DFT results

KCoCrF₆ (C2/c) was studied in r²SCAN, where its net magnetization equals 0.00 Bohr magnetons per atom.
iron(II) iodide (P3̄m1) (+1% axial strain in the [112̄0] direction) was studied in LDA, where its net magnetization equals 0.00 Bohr magnetons per atom.
A sheet of VSnSe₄ (+0.5% in-plane uniaxial strain perpendicular to the shortest lattice vector) was studied in GGA-PBEsol (remark: doubtful), where its net magnetization equals 0.13 Bohr magnetons per atom.
CaMnTe₂ (C2/m) (-0.75% axial strain in the [010] direction) was studied in revPBE, where its net magnetization equals 0.00 Bohr magnetons per atom.
Within GGA-PBE, Co₃Pd (Pmm2) is found to have a net magnetization of 1.35 Bohr magnetons per atom.
Within GGA-PBEsol, CoNiGeSi (Pmm2) (-1.5% axial strain in the [100] direction) is found to have a net magnetization of 0.10 Bohr magnetons per atom.
barium iron niobate (P4/mmm) (ε_biax = +1.5% in the (001) plane) was studied in GGA-PBE, where its net magnetization equals 0.43 Bohr magnetons per atom.
CoFe (Cmmm) (+2.25% axial strain in the [001] direction) was studied in LDA, where its net magnetization equals 2.16 Bohr magnetons per atom. When unstrained CoFe (Pm-3m) is measured, the saturation moment per atom is 2.42 μB (ordered alloy).
bcc cobalt was studied in GGA-PBEsol, where its net magnetization equals 1.73 Bohr magnetons per atom. In experiments on it, the saturation moment per atom is 1.41 μB (bcc).
A sheet of HfVS₄ was studied in GGA-PBE, where its net magnetization equals 0.17 Bohr magnetons per atom.
V3Os3GeSi2 (Ima2) was studied in GGA-PBE, where its net magnetization equals 0.20 Bohr magnetons per atom.
CoCuIn₂ (P4/mmm) was studied in LDA (remark: not the ground state), where its net magnetization equals 0.13 Bohr magnetons per atom.
Within GGA-PBE, L12 PtNi₃ (Pm3̄m) is found to have a net magnetization of 0.60 Bohr magnetons per atom. Experimentally, PtNi3 (Pm-3m) has a saturation moment per atom of 0.415 μB (Cu3Au type, 0 K, ordered state).
Within AM05, IrCo (R3̄m) (+1.6% axial strain in the [112̄0] direction) (remark: not the ground state) is found to have a net magnetization of 0.73 Bohr magnetons per atom.
V3Re2B (P4132) was studied in GGA-PBE, where its net magnetization equals 0.00 Bohr magnetons per atom.
Within r2SCAN+rVV10, FeRhPtAl (Pmmm) (under an applied pressure of 4.5 GPa) is found to have a net magnetization of 0.98 Bohr magnetons per atom.
Within PBE+U, Be₃Gd₂Zn₃Sb₃ (P6̄2m) is found to have a net magnetization of 0.00 Bohr magnetons per atom.
Within MS2, La2TiFeO6 (R-3) is found to have a net magnetization of 0.01 Bohr magnetons per atom.
Within LDA, CuBrCl (Imm2) is found to have a net magnetization of 0.00 Bohr magnetons per atom.
Mn4O3S3 (R32) was studied in PBE+D2, where its net magnetization equals 0.00 Bohr magnetons per atom.
CoTiF₆ (Fm3̄m) (ε_biax = -3% in the (001) plane) was studied in GGA-PBEsol (remark: not the ground state), where its net magnetization equals 0.38 Bohr magnetons per atom.
PbNiAsO₄ (P1̄) was studied in r²SCAN, where its net magnetization equals 0.00 Bohr magnetons per atom.
Within GGA-PBEsol, Ni₃Fe (R3̄m) (ε_biax = +1% in the (112̄0) plane) is found to have a net magnetization of 1.08 Bohr magnetons per atom. In the lab, unstrained Ni3Fe (Cu3Au type, Pm-3m) shows a saturation moment per atom of 1.2 μB (ordered, approximate).
Within LDA, TiRuCoNi (F4̄3m) is found to have a net magnetization of 0.63 Bohr magnetons per atom.